First-principles data

formula  symmetry  system  functional  remark  result
Ni₂Si  Pnma  Fᵢ, most stable position, F coordination: 1 Si + 3 Ni, F source: F₂(g)  DFT-r2SCAN  not checked against measurements  solution energy E_sol excluding zero-point energy 1.06 eV; heat of solution with zero-point correction 1.08 eV
Ta2N  P-31m  interstitial Ni  optB86b-vdW on r2SCAN geometries  not checked against measurements  dissolution energy of Ni, referenced to bulk Ni 3.09 eV
ScAl  Pm3̄m  Clᵢ, most stable position, Cl coordination: 2 Al + 4 Sc, Cl source: Cl₂(g)  RPBE on rescaled r2SCAN geometries  not checked against measurements  solution energy E_sol excluding zero-point energy 1.26 eV; E_sol incl. r2SCAN ZPE 1.30 eV
Nb₂N  P3̄1m  Hᵢ, lowest-energy site, H referenced to gas-phase H₂  PBEsol on rescaled r2SCAN geometries  not checked against measurements  solution energy E_sol excluding zero-point energy -0.26 eV; E_sol incl. r2SCAN ZPE -0.24 eV
Ti₂N  P4₂/mnm  Cu(Ti)  RPBE on r2SCAN geometries  not checked against measurements  defect formation energy of dissolved Cu, chemical potentials fixed by bulk Cu and bulk Ti 3.06 eV
amorphous SiO₂ (densified)  -  one HCl molecule, most stable site in a single supercell, center 2.9 Å from the nearest unperturbed host atom, shortest guest–host distance d(H–O) = 2.03 Å  r2SCAN on r2SCAN+rVV10 geometries  not checked against measurements; the glass is a bond-switching model; for the intact gas, which may also react with the glass  insertion energy (from the gas phase, negative when bound) -0.14 eV
amorphous phase of MgSiO₃  -  one H2 molecule, most stable site in a single supercell, center 2.13 Å from the nearest unperturbed host atom, shortest guest–host distance d(H–Mg) = 2.09 Å  PBE0-D3(BJ) on r2SCAN+rVV10 geometries  not checked against measurements; a learned potential made the glass  insertion energy (from the gas phase, negative when bound) -0.13 eV
amorphous Si₄₀O₇₀ (SiOₓ, x = 1.75)  -  one Ar atom, most stable site in a single supercell, center 3.44 Å from the nearest unperturbed host atom, shortest guest–host distance d(Ar–O) = 3.44 Å  rev-vdW-DF2 on r2SCAN+rVV10 geometries  not checked against measurements; the glass is a bond-switching model  insertion energy (from the gas phase, negative when bound) -0.28 eV
interstitial Mg in amorphous Ta₄N₅  -  relaxation started from the biggest holes in the network, averaged over sites  DFT-r2SCAN  not checked against measurements; a learned potential made the glass; the glass settled further at some sites  dissolution energy relative to bulk Mg -0.31 eV
CoSi₂  Fm3̄m  Na(Si)  PBEsol on r2SCAN geometries  not checked against measurements  defect formation energy of dissolved Na, chemical potentials fixed by bulk Na and bulk Si 3.68 eV
interstitial Ga in amorphous Al₂O₃  -  q = +3 e, Fermi level in mid-gap, arithmetic mean over the global-minimum sites of the cells  DFT-r2SCAN  not checked against measurements; a learned potential made the glass  dissolution energy relative to bulk Ga 1.62 eV; E_sol (ref. free Ga atom) -1.21 eV
interstitial Cu in amorphous Y₂Si₂O₇  -  q = +2 e, Fermi level in mid-gap, arithmetic mean over the global-minimum sites of the cells  PBEsol on r2SCAN geometries  not checked against measurements; a learned potential made the glass; the glass settled further in some cells  dissolution energy relative to bulk Cu 2.46 eV; E_sol (ref. free Cu atom) -1.61 eV